Q: What does DFT (PBEsol) give for the band of the bend of CH bonded to two C and Hf (the 2nd highest in wavenumber of 6 such; one mode per cell) at the reacting site after the step O-H* + HfCp(NMe2)3 → O-Hf(C5H5)(NMe2)2* + HNMe2 on OH-terminated α-cristobalite SiO2(101) with 4.9 single Si-OH groups per nm² (1.6 nm² per periodic cell) (remark: not checked against measurements; the product may have lower forms; rough, from few k-points)?
A: The total in-plane IR intensity per cell (both components added) is 0.1 km/mol.

Task: estimate the DFT (PBEsol) result for the band of the rock of CH3 bonded to Si (mixed with the twist of SiH2 bonded to C and Ge; the higher in wavenumber of 2 such; one mode per cell) at the reacting site after the step SiH3CH3(g) → SiH2CH3* + H* (at neighbouring atoms of two dimers in one row (bare Si and bare Ge)) on clean (2 × 1) Si(001) surface (2.4 nm² per periodic cell) (remark: not checked against measurements; the product may have lower forms).
Answer: integrated IR absorption intensity per cell, polarised along the surface normal 0.1 km/mol